Computed values

rhombohedral Mn5Al8 (No. 160), Al-site Si (Si_Al) (next to 8 Al and 3 Mn), 1-in-16 replacement by GGA-PBEsol → cell parameter a 12.48 Å, lattice parameter c 7.539 Å, average of the 11 shortest interatomic distances from the doping site 2.673 Å, ΔV_atom/V_atom -1.038 %